Relaxed structures from a DFT study of interstitial H in amorphous In-Ga-Sn oxide (In:Ga:Sn = 4:1:1)

They can include metastable forms and reference structures, such as a clean host or a free molecule. Learned potentials proposed many of the starting structures, and made any amorphous part.

A periodic cell (Ga10HIn40O95Sn10, charge +1), relaxed in HSE06:
156
Lattice="12.6708 0 0 0 12.6708 0 0 0 12.6708" pbc="T T T"
O 7.653 1.437 0.145
O 7.873 6.12 0.114
O 3.009 1.565 0.243
In 9.801 6.981 0.247
In 1.758 10.473 0.159
In 9.744 2.9 0.346
In 0.449 7.547 0.254
Ga 3.631 3.315 0.356
In 0.309 4.155 0.356
O 5.28 6.367 0.357
H 6.941 1.933 0.561
Sn 6.508 4.68 0.708
O 7.477 10.82 0.664
O 4.963 12.419 0.753
In 5.271 10.338 0.988
Ga 1.359 1.24 1.068
O 5.248 3.188 1.171
O 2.214 3.986 1.327
O 1.238 12.117 1.316
In 8.621 12.568 1.34
O 10.255 1.173 1.422
O 8.212 3.775 1.449
O 11.335 3.696 1.468
O 0.368 5.959 1.613
O 3.015 7.112 1.554
O 6.418 8.437 1.575
O 0.474 9.243 1.593
O 3.305 9.978 1.632
O 10.169 7.966 1.985
In 11.123 10.002 2.022
In 5.141 6.967 2.482
In 5.368 0.54 2.575
Sn 2.195 5.574 2.611
O 9.369 11.052 2.613
O 6.57 5.39 2.694
In 7.718 9.809 2.656
O 7.383 0.724 2.826
O 0.798 1.624 2.802
In 2.194 8.728 2.896
O 5.912 10.941 2.97
Ga 8.178 4.605 3.099
In 11.604 4.896 3.079
In 11.2 1.203 3.256
O 4.051 5.195 3.337
In 1.434 12.17 3.444
O 9.633 5.57 3.592
O 11.992 11.925 3.586
O 3.6 12.614 3.559
O 0.926 4.625 3.865
O 4.359 8.334 3.901
Sn 10.068 7.613 4.025
O 11.068 9.349 4.034
O 5.542 2.039 4.131
O 1.919 7.01 4.062
O 8.161 8.402 4.071
Ga 4.831 3.742 4.169
O 11.851 6.671 4.164
In 4.386 10.549 4.281
Ga 7.696 1.609 4.383
O 11.555 3.025 4.387
O 2.124 10.314 4.372
O 8.231 3.388 4.452
O 9.561 1.003 4.615
In 1.122 2.743 4.657
O 3.231 3.045 5.042
O 1.551 0.724 5.287
In 11.015 10.964 5.262
In 3.781 0.991 5.412
Sn 0.598 6.214 5.445
In 9.981 3.736 5.66
O 5.468 4.455 5.802
In 4.655 7.718 5.848
O 5.951 9.486 5.864
O 9.692 7.542 6.011
O 4.538 11.778 5.98
In 7.813 8.502 6.135
O 7.534 1.129 6.196
O 11.511 0.089 6.406
O 1.564 4.695 6.394
In 1.508 9.87 6.407
O 11.604 5.097 6.47
O 9.244 11.255 6.499
Sn 9.511 0.612 6.605
O 1.04 7.709 6.64
O 6.486 6.932 6.669
O 12.165 9.988 6.661
In 3.601 4.445 6.771
O 8.665 4.888 6.833
O 3.428 9.202 6.796
Ga 0.55 0.431 6.887
Ga 6.865 5.111 6.872
O 4.332 1.597 7.348
O 10.168 2.389 7.256
O 3.816 6.514 7.342
Sn 4.972 10.417 7.401
O 1.02 2.119 7.494
In 10.129 6.255 7.562
O 1.502 11.734 7.667
In 6.239 0.847 7.769
In 0.216 4.051 7.93
O 8.53 9.007 8.025
O 6.625 11.483 8.104
In 2.167 7.47 8.375
In 11.889 9.259 8.54
Sn 8.69 10.959 8.495
O 6.171 4.96 8.604
O 8.999 0.305 8.654
In 2.826 1.897 8.782
O 3.532 3.955 8.785
O 11.469 7.305 8.768
O 5.51 8.944 8.754
O 1.348 9.339 8.907
O 1.111 5.746 8.954
In 5.328 6.859 8.961
O 3.954 11.148 8.998
O 11.271 4.2 9.222
O 6.84 2.069 9.286
In 10.314 2.301 9.303
O 10.52 10.538 9.403
O 9.154 6.274 9.509
Sn 2.008 11.188 9.63
O 1.267 3.166 9.939
In 5.405 3.492 9.947
In 8.245 8.13 9.871
O 1.889 0.523 10.027
O 3.442 6.741 10.111
O 11.643 0.951 10.168
Sn 2.33 4.894 10.279
O 7.841 10.261 10.281
In 5.62 10.397 10.29
O 4.222 1.823 10.417
In 11.623 5.952 10.389
O 6.611 7.094 10.585
Ga 0.573 1.631 10.699
In 7.712 0.906 10.781
In 8.435 4.892 10.833
O 9.154 2.729 10.941
O 5.93 12.34 10.899
O 0.513 11.043 11.043
In 11.186 11.701 11.061
O 3.205 11.278 11.448
O 6.693 4.043 11.477
O 3.768 4.34 11.512
O 0.829 5.508 11.572
O 9.16 12.279 11.582
Sn 4.182 0.334 11.698
O 11.456 7.535 11.772
O 10.267 5.065 11.939
O 1.957 8.527 11.936
O 5.25 9.06 11.929
O 8.509 8.472 11.999
Ga 8.741 10.394 12.03
In 3.714 7.518 12.12
O 0.336 2.099 12.461
Ga 6.734 7.659 12.453
O 10.564 10.434 12.665

A periodic cell (Ga10HIn40O95Sn10, charge -1), relaxed in r2SCAN:
156
Lattice="12.6708 0 0 0 12.6708 0 0 0 12.6708" pbc="T T T"
O 10.54 10.481 0.04
O 2.863 1.59 0.143
In 1.722 10.505 0.107
In 12.532 4.212 0.215
O 7.912 6.029 0.18
In 0.566 7.532 0.222
O 7.709 1.322 0.334
Ga 3.432 3.349 0.32
In 9.884 7.044 0.285
In 9.521 2.508 0.525
O 5.226 6.296 0.51
O 7.498 10.752 0.669
O 4.91 12.497 0.729
Sn 6.421 4.565 0.765
Ga 1.209 1.333 1.027
In 5.284 10.414 1.004
O 5.032 3.098 1.214
O 1.961 3.977 1.204
O 1.183 12.187 1.24
O 2.601 7.118 1.304
O 10.283 0.846 1.509
O 8.139 3.729 1.512
O 0.455 9.275 1.548
O 3.272 10.045 1.546
O 11.137 3.449 1.575
O 0.064 5.899 1.565
O 6.508 8.253 1.609
In 8.473 12.452 1.582
O 9.956 8.09 2.033
In 11.152 10.08 2.062
In 5.322 1.109 2.266
Sn 2.014 5.569 2.483
In 7.788 9.593 2.629
In 5.218 6.973 2.697
O 0.766 1.656 2.808
O 9.338 10.958 2.809
O 6.385 5.041 2.869
In 2.167 8.793 2.864
O 6.014 10.725 2.924
O 7.196 0.609 2.985
In 11.505 4.792 3.084
Ga 8.14 4.524 3.162
O 3.894 5.262 3.183
In 11.214 1.18 3.313
O 3.699 0.102 3.422
In 1.474 12.258 3.374
O 12.008 11.863 3.521
O 9.549 5.567 3.582
O 0.858 4.612 3.837
O 4.13 8.539 3.779
O 1.804 7.02 3.95
O 5.581 2.238 4.09
Ga 4.956 3.992 4.062
Sn 10.049 7.596 4.072
O 11.164 9.273 4.053
In 4.389 10.7 4.131
O 11.776 6.589 4.151
O 8.126 8.283 4.174
O 2.09 10.434 4.321
Ga 7.614 1.584 4.447
O 11.553 2.982 4.465
O 8.28 3.324 4.51
H 5.748 6.774 4.549
O 9.497 0.909 4.593
In 1.159 2.794 4.747
O 3.286 3.14 4.995
O 1.619 0.751 5.248
In 10.952 10.953 5.192
In 3.918 1.094 5.311
Sn 0.573 6.214 5.404
In 9.992 3.732 5.716
In 4.693 7.724 5.723
O 5.512 4.534 5.797
O 5.971 9.459 5.885
O 4.523 11.804 5.913
O 9.734 7.541 6.084
In 7.83 8.5 6.23
O 11.52 0.125 6.269
O 7.502 1.15 6.257
In 1.503 9.91 6.329
O 1.535 4.678 6.366
O 11.58 5.098 6.49
O 9.241 11.213 6.523
Sn 9.502 0.586 6.596
O 1.003 7.731 6.588
O 12.159 10.062 6.621
In 3.618 4.452 6.732
Ga 0.552 0.44 6.803
O 3.402 9.178 6.773
O 8.655 4.855 6.895
Ga 6.863 5.134 6.941
O 6.58 6.975 7.029
O 4.38 1.645 7.314
O 10.201 2.363 7.267
O 3.823 6.526 7.266
O 1.009 2.142 7.414
Sn 4.946 10.428 7.355
In 10.094 6.217 7.637
O 1.5 11.775 7.623
In 6.256 0.848 7.885
In 0.182 4.06 7.947
O 8.585 8.999 8.1
O 6.62 11.465 8.107
In 2.211 7.518 8.297
In 11.868 9.29 8.474
O 9.008 0.323 8.608
O 6.124 4.902 8.638
Sn 8.68 10.971 8.568
In 2.814 1.908 8.708
O 11.437 7.345 8.746
O 3.488 3.972 8.759
O 5.396 8.973 8.791
O 1.335 9.368 8.842
O 1.083 5.806 8.923
In 5.346 6.866 8.922
O 3.94 11.249 8.924
O 11.208 4.235 9.232
In 10.228 2.283 9.323
O 6.896 2.068 9.398
O 10.528 10.539 9.413
Sn 1.996 11.205 9.578
O 9.182 6.228 9.655
O 1.222 3.198 9.892
In 8.207 8.081 9.913
O 1.889 0.554 10.013
In 5.399 3.501 9.988
O 11.641 0.94 10.07
O 3.449 6.748 10.085
Sn 2.313 4.934 10.252
O 7.764 10.203 10.306
In 5.548 10.391 10.311
O 4.205 1.831 10.352
In 11.664 6.06 10.37
O 6.548 7.063 10.649
Ga 0.539 1.655 10.653
O 5.874 12.342 10.89
In 7.629 0.921 11.002
In 8.556 4.826 11.046
O 0.504 11.084 11.005
O 9.202 2.744 11.059
In 11.185 11.719 11.064
O 3.217 11.254 11.382
O 9.149 12.193 11.352
O 6.696 3.98 11.549
O 3.764 4.349 11.496
O 0.83 5.546 11.566
Sn 4.105 0.357 11.656
O 11.511 7.662 11.775
O 1.969 8.615 11.775
O 10.521 5.132 12.036
O 8.521 8.437 12.023
O 5.27 9.053 12.006
Ga 8.742 10.397 12.009
In 3.71 7.55 12.114
O 0.165 2.133 12.394
Ga 6.746 7.568 12.508

A periodic cell (Ga10HIn40O95Sn10, charge -1), relaxed in HSE06:
156
Lattice="12.6708 0 0 0 12.6708 0 0 0 12.6708" pbc="T T T"
O 10.538 10.477 0.025
In 1.718 10.514 0.109
O 2.883 1.586 0.159
In 12.586 4.216 0.223
O 7.904 6.039 0.174
In 0.565 7.544 0.233
O 7.751 1.32 0.295
Ga 3.444 3.346 0.319
In 9.883 7.046 0.263
In 9.521 2.533 0.515
O 5.229 6.305 0.518
O 7.483 10.765 0.659
O 4.925 12.521 0.742
Sn 6.422 4.579 0.761
Ga 1.226 1.317 1.025
In 5.274 10.438 0.999
O 5.046 3.109 1.208
O 1.989 3.999 1.207
O 2.617 7.125 1.307
O 1.188 12.179 1.262
O 11.136 3.516 1.522
O 8.131 3.739 1.496
O 3.27 10.054 1.544
O 10.258 0.903 1.551
O 0.096 5.907 1.562
O 6.509 8.259 1.618
O 0.451 9.279 1.553
In 8.472 12.47 1.562
O 10.018 8.047 2.021
In 11.12 10.026 2.042
In 5.313 1.114 2.292
Sn 2.026 5.584 2.483
In 7.748 9.628 2.647
In 5.224 6.977 2.703
O 9.325 10.951 2.739
O 0.775 1.654 2.8
O 6.389 5.041 2.869
In 2.176 8.799 2.853
O 5.984 10.736 2.924
O 7.204 0.636 2.97
In 11.506 4.802 3.072
Ga 8.145 4.519 3.153
O 3.896 5.273 3.201
In 11.202 1.164 3.343
O 3.692 0.109 3.444
In 1.461 12.26 3.39
O 9.549 5.576 3.544
O 12.011 11.887 3.577
O 0.86 4.621 3.824
O 4.129 8.541 3.782
O 1.784 7.032 3.93
O 11.109 9.29 4.049
O 5.568 2.242 4.093
Ga 4.96 3.999 4.076
Sn 10.04 7.591 4.062
In 4.366 10.702 4.132
O 11.761 6.577 4.174
O 8.139 8.313 4.165
O 2.083 10.434 4.317
O 11.546 2.986 4.441
Ga 7.641 1.572 4.452
O 8.312 3.311 4.49
O 9.507 0.898 4.628
H 5.745 6.773 4.559
In 1.175 2.793 4.686
O 3.28 3.136 5.018
In 10.982 10.946 5.227
O 1.606 0.773 5.253
In 3.911 1.091 5.327
Sn 0.579 6.22 5.392
In 10 3.708 5.73
In 4.691 7.734 5.728
O 5.5 4.53 5.815
O 5.972 9.443 5.906
O 4.513 11.785 5.911
O 9.703 7.502 6.066
In 7.818 8.467 6.223
O 11.519 0.107 6.331
O 7.507 1.134 6.258
In 1.513 9.909 6.329
O 1.533 4.703 6.354
O 11.572 5.077 6.497
O 9.257 11.205 6.526
Sn 9.502 0.567 6.622
O 1.024 7.719 6.58
O 12.175 10.012 6.618
In 3.603 4.476 6.733
Ga 0.559 0.456 6.818
O 3.403 9.185 6.763
O 8.648 4.84 6.885
Ga 6.858 5.126 6.96
O 6.574 6.961 7.035
O 4.378 1.59 7.329
O 10.167 2.349 7.29
O 3.824 6.54 7.272
O 1.012 2.145 7.447
Sn 4.941 10.422 7.358
In 10.09 6.202 7.626
O 1.484 11.757 7.618
In 6.266 0.834 7.877
In 0.205 4.075 7.939
O 8.559 8.989 8.09
O 6.606 11.456 8.104
In 2.211 7.517 8.296
In 11.884 9.266 8.476
O 8.987 0.285 8.609
Sn 8.678 10.948 8.554
In 2.824 1.914 8.715
O 3.489 3.965 8.746
O 6.108 4.9 8.653
O 11.422 7.33 8.749
O 5.384 8.969 8.789
O 1.111 5.803 8.917
In 5.342 6.866 8.93
O 1.338 9.359 8.855
O 3.928 11.212 8.936
O 11.241 4.239 9.229
In 10.262 2.316 9.337
O 6.873 2.033 9.41
O 10.535 10.518 9.384
O 9.136 6.221 9.618
Sn 1.991 11.212 9.574
O 1.236 3.206 9.9
In 8.2 8.077 9.906
O 1.869 0.559 9.975
In 5.405 3.487 9.997
O 11.629 0.955 10.105
O 3.449 6.746 10.1
Sn 2.321 4.932 10.249
O 7.772 10.193 10.293
In 5.562 10.379 10.301
O 4.204 1.823 10.367
In 11.669 6.058 10.375
Ga 0.545 1.661 10.648
O 6.532 7.105 10.651
O 5.874 12.317 10.91
In 7.642 0.889 10.982
O 9.209 2.769 11.045
In 8.551 4.841 11.04
O 0.503 11.092 10.995
In 11.18 11.695 11.033
O 9.156 12.173 11.337
O 3.185 11.297 11.391
O 6.691 4.014 11.543
O 3.758 4.332 11.485
O 0.829 5.536 11.55
Sn 4.123 0.356 11.669
O 11.528 7.653 11.779
O 1.97 8.622 11.805
O 10.494 5.17 11.998
O 8.521 8.436 12.015
O 5.253 9.076 12.014
Ga 8.736 10.393 12.012
In 3.711 7.568 12.117
O 0.207 2.142 12.396
Ga 6.747 7.575 12.516

A periodic cell (Ga10HIn40O95Sn10, charge -1), relaxed in r2SCAN:
156
Lattice="12.6708 0 0 0 12.6708 0 0 0 12.6708" pbc="T T T"
O 10.595 10.523 0.041
O 7.919 5.966 0.129
In 1.744 10.508 0.121
O 2.906 1.562 0.179
In 12.5 4.188 0.19
In 0.547 7.547 0.173
O 7.726 1.338 0.352
Ga 3.433 3.336 0.37
O 5.257 6.311 0.38
In 9.871 6.93 0.352
In 9.488 2.613 0.512
O 7.556 10.771 0.706
Sn 6.433 4.55 0.817
O 4.968 12.481 0.796
Ga 1.232 1.338 1.025
In 5.37 10.401 1.009
O 1.873 3.924 1.127
O 5.038 3.07 1.252
O 2.622 7.135 1.268
O 1.238 12.18 1.255
O 10.256 0.894 1.491
O 0.052 5.915 1.54
O 0.486 9.27 1.544
O 11.18 3.371 1.636
O 6.509 8.262 1.58
O 3.354 9.976 1.58
O 8.082 3.684 1.651
In 8.474 12.493 1.652
O 9.918 8.149 2.017
In 11.175 10.108 2.054
In 5.354 1.151 2.316
Sn 1.946 5.548 2.384
In 5.086 6.938 2.468
In 7.861 9.535 2.628
O 3.868 5.112 2.701
O 0.801 1.634 2.816
O 6.4 5.253 2.839
In 2.194 8.74 2.848
O 9.361 10.971 2.855
O 6.073 10.661 2.957
O 7.205 0.647 3.076
In 11.521 4.759 3.097
Ga 8.111 4.634 3.223
In 11.245 1.22 3.264
O 3.773 0.092 3.447
O 9.584 5.652 3.376
In 1.51 12.234 3.376
O 12.032 11.865 3.504
O 0.899 4.582 3.812
O 4.281 8.294 3.836
O 1.85 6.97 3.899
Ga 4.755 4.06 3.955
Sn 10.086 7.591 4.041
O 11.22 9.252 4.029
O 5.656 2.435 4.082
In 4.444 10.591 4.125
O 11.803 6.556 4.157
O 8.135 8.211 4.187
O 2.183 10.367 4.295
Ga 7.627 1.738 4.472
O 11.618 2.981 4.5
O 9.538 1.089 4.611
O 8.293 3.496 4.625
In 1.186 2.772 4.786
O 3.319 3.072 5.002
O 1.659 0.689 5.24
O 4.824 5.41 5.229
In 10.997 10.922 5.185
In 3.924 1.008 5.341
Sn 0.627 6.176 5.378
In 10.075 3.674 5.791
In 4.704 7.49 5.787
O 5.977 9.227 5.922
O 4.568 11.679 5.902
O 9.773 7.455 6.057
O 7.532 1.157 6.245
O 11.551 0.079 6.258
O 1.594 4.643 6.332
In 7.843 8.304 6.261
In 1.544 9.857 6.32
O 11.68 5.076 6.483
O 9.277 11.204 6.482
Sn 9.529 0.571 6.581
O 1.096 7.676 6.562
O 12.193 9.987 6.607
H 6.174 3.744 6.672
In 3.654 4.504 6.704
Ga 0.583 0.4 6.797
O 3.421 9.082 6.766
O 6.633 6.712 7.029
O 8.876 4.777 7.14
Ga 7.062 4.886 7.244
O 4.414 1.517 7.31
O 1.058 2.127 7.345
O 10.293 2.293 7.314
Sn 4.969 10.307 7.346
O 3.911 6.504 7.504
In 10.266 6.234 7.649
O 1.532 11.72 7.595
In 6.323 0.786 7.879
In 0.269 4.048 7.951
O 8.629 8.951 8.082
O 6.627 11.383 8.09
In 2.257 7.52 8.332
In 11.928 9.303 8.509
Sn 8.704 10.938 8.518
O 8.951 0.282 8.57
In 2.857 1.886 8.679
O 3.645 3.938 8.73
O 11.588 7.334 8.785
O 5.48 8.91 8.8
O 1.231 5.756 8.865
O 1.377 9.353 8.854
O 3.971 11.143 8.933
In 5.447 6.823 9.003
O 6.546 4.92 9.091
O 11.306 4.239 9.237
O 6.873 2.027 9.403
In 10.232 2.375 9.36
O 10.547 10.53 9.403
Sn 2.029 11.194 9.581
O 9.347 6.267 9.736
O 1.31 3.176 9.85
O 1.844 0.536 9.91
In 5.369 3.416 10.042
In 8.394 8.131 9.973
O 11.624 0.986 10.062
O 3.52 6.724 10.169
O 4.194 1.733 10.347
Sn 2.356 4.933 10.276
O 7.844 10.201 10.308
In 5.631 10.383 10.274
In 11.57 6.019 10.444
Ga 0.558 1.653 10.618
O 6.724 7.073 10.653
In 8.165 4.918 10.78
O 5.926 12.308 10.941
In 7.661 0.935 11.019
O 9.107 2.858 11.014
O 0.512 11.08 10.989
In 11.206 11.756 11.044
O 3.208 11.285 11.404
O 9.181 12.214 11.353
O 3.767 4.262 11.501
O 0.835 5.556 11.537
Sn 4.169 0.33 11.723
O 6.614 3.839 11.66
O 11.448 7.647 11.811
O 1.958 8.652 11.756
O 5.309 9.074 11.973
Ga 8.797 10.427 12.043
O 10.591 5.042 12.149
In 3.716 7.621 12.094
O 8.572 8.449 12.089
O 0.19 2.097 12.366
Ga 6.8 7.577 12.5

A periodic cell (Ga10HIn40O95Sn10, charge -1), relaxed in HSE06:
156
Lattice="12.6708 0 0 0 12.6708 0 0 0 12.6708" pbc="T T T"
O 10.587 10.522 0.029
O 7.932 5.97 0.108
In 1.74 10.524 0.13
O 2.92 1.561 0.199
In 12.523 4.215 0.181
In 0.545 7.562 0.17
O 7.775 1.341 0.309
In 9.883 6.937 0.309
Ga 3.443 3.337 0.363
O 5.271 6.313 0.387
In 9.493 2.628 0.512
O 7.532 10.786 0.689
Sn 6.441 4.559 0.818
O 4.98 12.507 0.804
Ga 1.238 1.338 1.025
In 5.359 10.424 1
O 1.897 3.954 1.119
O 5.048 3.084 1.247
O 2.669 7.145 1.282
O 1.234 12.184 1.271
O 10.234 0.942 1.543
O 0.09 5.936 1.526
O 0.48 9.273 1.545
O 11.177 3.435 1.593
O 8.091 3.705 1.637
O 6.512 8.266 1.58
O 3.35 10.011 1.607
In 8.47 12.505 1.626
O 9.979 8.078 2.009
In 11.134 10.043 2.032
In 5.335 1.163 2.339
Sn 1.962 5.561 2.377
In 5.09 6.935 2.465
In 7.813 9.561 2.65
O 3.87 5.117 2.735
O 0.802 1.635 2.814
O 6.42 5.27 2.824
In 2.196 8.741 2.832
O 9.339 10.953 2.774
O 7.206 0.67 3.048
O 6.037 10.661 2.954
In 11.523 4.77 3.087
Ga 8.112 4.618 3.229
In 11.23 1.196 3.305
In 1.488 12.238 3.385
O 3.759 0.102 3.47
O 9.587 5.621 3.453
O 12.03 11.886 3.564
O 0.898 4.59 3.791
O 4.288 8.279 3.84
O 1.836 6.979 3.878
Ga 4.732 4.049 3.985
Sn 10.081 7.58 4.04
O 11.155 9.274 4.027
O 5.643 2.437 4.076
In 4.404 10.598 4.105
O 11.806 6.563 4.152
O 8.151 8.235 4.181
O 2.167 10.364 4.288
Ga 7.642 1.707 4.478
O 11.611 2.979 4.485
O 9.543 1.056 4.647
O 8.309 3.457 4.612
In 1.191 2.775 4.735
O 3.311 3.058 5.029
O 1.639 0.705 5.245
In 11.024 10.918 5.222
O 4.817 5.4 5.254
In 3.892 0.985 5.369
Sn 0.629 6.182 5.359
In 10.077 3.66 5.794
In 4.701 7.487 5.788
O 5.977 9.196 5.947
O 4.539 11.639 5.895
O 9.761 7.444 6.05
O 7.525 1.121 6.244
O 11.545 0.066 6.33
O 1.594 4.658 6.305
In 7.838 8.277 6.257
In 1.557 9.857 6.317
O 11.685 5.067 6.472
O 1.116 7.665 6.545
O 9.291 11.193 6.487
Sn 9.522 0.553 6.611
O 12.215 9.95 6.602
H 6.196 3.731 6.682
In 3.634 4.524 6.717
Ga 0.586 0.414 6.817
O 3.417 9.075 6.768
O 6.637 6.7 7.04
O 8.886 4.783 7.126
O 4.406 1.454 7.328
O 10.237 2.29 7.337
Ga 7.073 4.883 7.261
Sn 4.961 10.291 7.348
O 1.066 2.132 7.372
O 3.917 6.516 7.512
In 10.277 6.227 7.631
O 1.519 11.706 7.594
In 6.33 0.769 7.879
In 0.297 4.066 7.934
O 8.603 8.938 8.078
O 6.606 11.368 8.084
In 2.26 7.526 8.319
In 11.94 9.292 8.505
Sn 8.694 10.911 8.505
O 8.91 0.238 8.567
In 2.867 1.893 8.692
O 3.661 3.927 8.72
O 1.275 5.75 8.844
O 11.585 7.327 8.768
O 5.469 8.906 8.805
O 1.375 9.344 8.871
O 3.955 11.103 8.944
In 5.445 6.824 9.007
O 6.542 4.919 9.104
O 11.341 4.264 9.215
O 6.851 1.995 9.418
In 10.277 2.431 9.376
O 10.551 10.516 9.372
Sn 2.023 11.2 9.579
O 9.334 6.271 9.729
O 1.829 0.541 9.882
O 1.323 3.186 9.852
In 8.378 8.124 9.966
O 11.614 1.009 10.094
In 5.376 3.407 10.054
O 3.522 6.723 10.182
Sn 2.363 4.937 10.275
O 7.845 10.191 10.295
In 5.635 10.374 10.268
O 4.19 1.733 10.369
In 11.576 6.036 10.433
Ga 0.565 1.663 10.616
O 6.707 7.099 10.655
In 8.163 4.923 10.779
In 7.672 0.904 10.998
O 9.125 2.896 11.003
O 0.508 11.092 10.979
In 11.198 11.736 11.013
O 5.916 12.29 10.952
O 9.185 12.195 11.336
O 3.176 11.324 11.415
O 3.764 4.254 11.487
O 0.843 5.567 11.512
Sn 4.176 0.332 11.734
O 6.611 3.864 11.661
O 11.467 7.662 11.793
O 1.969 8.663 11.799
O 5.286 9.096 11.981
Ga 8.786 10.423 12.043
O 10.628 5.079 12.121
In 3.724 7.626 12.092
O 8.571 8.45 12.079
O 0.225 2.123 12.364
Ga 6.809 7.574 12.508
